Simulation summary

a-InGaO (In:Ga = 3:1), Ga atom (bonded to 4 O at 1.81 to 1.85 Å), defect-free, quenched sample 5
functional: r2SCAN meta-GGA
remark: such values missed their lab check; a learned potential made the glass; the sign means little, as η is near 1
gallium-71 quadrupolar coupling C_Q: -12.9 MHz
EFG asymmetry parameter η: 0.94

amorphous In-Ga-Zn oxide (In:Ga:Zn = 3:2:1), Ga atom (bonded to 4 O; 3.98 Å from the defect) at interstitial H (charge -1; as H on metal; nearest metals Ga at 1.6 Å, Zn at 1.8 Å, Ga at 2.9 Å, Ga at 3.2 Å and In at 3.4 Å)
functional: r2SCAN meta-GGA
remark: such values missed their lab check; a learned potential made the glass; usually not the lowest form at this charge
gallium-71 quadrupolar coupling C_Q: 6.2 MHz
EFG asymmetry parameter η: 0.72

a-InGaO (In:Ga = 1:1), Ga atom (bonded to 5 O at 1.84 to 2.02 Å), defect-free, quenched sample 5
functional: HSE06 on r²SCAN geometries
remark: such values missed their lab check; a learned potential made the glass; the sign means little, as η is near 1
gallium-71 quadrupolar coupling C_Q: -9.2 MHz

amorphous InGaZnO4 of low density (4.75 g/cm³), Ga atom (bonded to 4 O; 3.93 Å from the defect) at an O vacancy (charge 0; the missing O was bonded to 2 In and 1 Ga; nearest metals Ga at 1.4 Å, In at 2.0 Å, In at 2.0 Å, Ga at 3.1 Å and Zn at 3.1 Å)
functional: r2SCAN meta-GGA
remark: such values missed their lab check; a learned potential made the glass
gallium-71 quadrupolar coupling C_Q: 12.9 MHz
EFG asymmetry parameter η: 0.48

non-crystalline In–Ga–Zn oxide with [In]:[Ga]:[Zn] = 3:1:2, Ga atom (bonded to 5 O; to 4 O without the defect; 3.99 Å from the defect) at an O vacancy holding one H (charge -1; as H on metal; the missing O was bonded to 1 In and 3 Zn; nearest metals Zn at 1.7 Å, Zn at 1.9 Å, In at 2.0 Å, Zn at 2.1 Å and Zn at 3.3 Å)
functional: HSE06 on r²SCAN geometries
remark: such values missed their lab check; a learned potential made the glass; it may ionize in a larger cell; metals trap two of the electrons, and in HSE06 such forms are almost never as stable as charge +1
gallium-71 quadrupolar coupling C_Q: 22.3 MHz

a-InGaO (In:Ga = 1:5), Ga atom (bonded to 5 O; 3.90 Å from the defect) at an O vacancy with one H 2.2 Å away (charge -1; as H on metal; the missing O was bonded to 3 Ga; the metals nearest to the vacant site are Ga at 1.5 Å, Ga at 1.6 Å, Ga at 2.2 Å, In at 3.2 Å and Ga at 3.4 Å)
functional: HSE06 on r²SCAN geometries
remark: such values missed their lab check; a learned potential made the glass; metals trap two of the electrons, and in HSE06 such forms are almost never as stable as charge +1
gallium-71 quadrupolar coupling C_Q: -17.1 MHz

a-GaZnO (Ga:Zn = 1:1), Ga atom (bonded to 4 O; 3.66 Å from the defect) at an O vacancy holding one H (charge -1; as H on metal; the missing O was bonded to 2 Ga and 1 Zn; nearest metals Zn at 1.7 Å, Ga at 1.9 Å, Zn at 2.5 Å, Zn at 3.0 Å and Ga at 3.1 Å)
functional: HSE06 on r²SCAN geometries
remark: such values missed their lab check; a learned potential made the glass; metals trap two of the electrons; includes a lasting rearrangement of the glass; the sign means little, as η is near 1
gallium-71 quadrupolar coupling C_Q: -20.6 MHz

amorphous Ga-Zn oxide (Ga:Zn = 5:1), Ga atom (bonded to 4 O; 3.46 Å from the defect) at an O vacancy (charge +2; the missing O was bonded to 2 Ga and 1 Zn; nearest metals Ga at 2.1 Å, Ga at 2.5 Å, Zn at 2.6 Å, Ga at 2.9 Å and Ga at 3.3 Å)
functional: HSE06 on r²SCAN geometries
remark: such values missed their lab check; a learned potential made the glass; includes a lasting rearrangement of the glass
gallium-71 quadrupolar coupling C_Q: -8.0 MHz

non-crystalline In–Ga–Zn oxide with [In]:[Ga]:[Zn] = 3:1:1, Ga atom (bonded to 4 O; 3.98 Å from the defect) at interstitial H (charge -1; as H on metal; nearest metals Zn at 1.6 Å, In at 1.9 Å, In at 3.0 Å, In at 3.4 Å and In at 3.5 Å)
functional: LAK on r²SCAN geometries
remark: such values missed their lab check; a learned potential made the glass; usually not the lowest form at this charge
gallium-71 quadrupolar coupling C_Q: 10.0 MHz

non-crystalline In–Ga–Zn oxide with [In]:[Ga]:[Zn] = 1:4:1, Ga atom (bonded to 4 O at 1.84 to 1.87 Å), defect-free, quenched sample 3
functional: r2SCAN meta-GGA
remark: such values missed their lab check; a learned potential made the glass
gallium-71 quadrupolar coupling C_Q: -19.7 MHz
EFG asymmetry parameter η: 0.41

a-GaZnO (Ga:Zn = 1:2), Ga atom (bonded to 5 O; 3.47 Å from the defect) at an O vacancy (charge +2; the missing O was bonded to 4 Zn; nearest metals Zn at 2.4 Å, Zn at 2.5 Å, Zn at 2.7 Å, Zn at 2.8 Å and Zn at 3.2 Å)
functional: HSE06 on r²SCAN geometries
remark: such values missed their lab check; a learned potential made the glass; the sign means little, as η is near 1
gallium-71 quadrupolar coupling C_Q: 19.0 MHz

amorphous Ga-Zn oxide (Ga:Zn = 1:5), Ga atom (neighbours O at 1.84, 1.85 and 1.86 Å; H at 1.62 Å; nearest metal Zn at 3.02 Å; 1.62 Å from the defect) at an O vacancy holding two H (charge +2; as one H on metal and a hydroxyl; the missing O was bonded to 2 Ga and 1 Zn; nearest metals Ga at 1.7 Å, Zn at 2.0 Å, Ga at 2.9 Å, Zn at 3.0 Å and Ga at 3.3 Å)
functional: LAK on r²SCAN geometries
remark: such values missed their lab check; a learned potential made the glass
gallium-71 quadrupolar coupling C_Q: 7.9 MHz
EFG asymmetry parameter η: 0.63